| Crystal | Space group | System | Theory | Remark | Surface energy per unit area [J/m^2] | lab value |
|---|---|---|---|---|---|---|
| IrCoNiSi6 | P3m1 | (11-20) surface, 7.7 Å film | DFT-PBEsol | - | 1.62 | - |
| CGeSi2 | R3m, no. 160 | (11-20)-oriented surface, 6.7 Å film | MACE-MPA-0 (machine-learned potential) | - | 0.73 | - |
| gallium oxide (Ga2O3) | R-3, no. 148 | (11-20)-oriented surface, 10.2 Å film | MACE-MPA-0 (machine-learned potential) | - | 0.87 | - |
| cadmium metaarsenate (CdAs2O6) | P-31m, no. 162 | (11-20)-oriented surface, 9.8 Å film | SevenNet-l3i5+D3(BJ) (machine-learned potential) | - | 1.24 | - |
| theta-alumina | - | (100)-oriented surface, 17.4 Å film | MACE-MPA-0 (machine-learned potential) | - | 0.63 | Al2O3 (phase not stated): mean surface energy 0.905 J/m² (polycrystal) |
| N3Sc2Y | I4/mmm, no. 139 | (110)-oriented surface, 6.9 Å film | DFT-PBEsol | - | 1.12 | - |
| CNb2Sb MAX phase | P63/mmc, no. 194 | (11-20)-oriented surface, 8.3 Å film | DFT-r2SCAN | - | 1.90 | - |
| Mo3W | Immm, no. 71 | (010)-oriented surface, 4.4 Å film | PET-MAD-S 1.6 (machine-learned potential) | - | 3.00 | - |
| Cs2NiF6 | Fm-3m | (110) surface, 6.2 Å film | DFT-PBE | doubtful: it includes the strain energy of another functional's geometry | 0.18 | - |
| AsBiGaIn | R3m, no. 160 | (11-20)-oriented surface, 6.6 Å film | r²SCAN+D4 | doubtful: it includes the strain energy of another functional's geometry | 0.58 | - |
| Ge2O6Ti | C2, no. 5 | (001)-oriented surface, 17.3 Å film | MACE-MPA-0+D3(BJ) (machine-learned potential) | - | 0.72 | - |
| FeLiP | P4/nmm, no. 129 | (100)-oriented surface, 5.5 Å film | WC | doubtful: it includes the strain energy of another functional's geometry | 1.84 | - |
| N3NbTiZr | Imm2, no. 44 | (010)-oriented surface, 4.4 Å film | DFT-r2SCAN | - | 1.43 | - |
| GeO4Si | C2221, no. 20 | (110)-oriented surface, 10.0 Å film | DFT-PBEsol | - | 0.99 | - |
| gold (Au) | - | (001)-oriented surface, 16.3 Å film | PET-MAD-S 1.6 (machine-learned potential) | - | 1.08 | Au (Fm-3m): mean surface energy 1.41 J/m² (near melting point) |
| TiPdSi2 | Pmn21 | (100) surface, 3.9 Å film | r²SCAN+rVV10 | doubtful: it includes the strain energy of another functional's geometry | 1.51 | - |